Within HISS, hydrogen interstitial (H_i) in amorphous InGaZnO4 (mean over samples) (remark: a learned potential made the glass; not checked against measurements; some of its traps are shallow in r2SCAN, and may ionise in a larger cell) is found to have an E_C − ε(+1/-1) with each charge state at its lowest-energy site of -0.27 eV.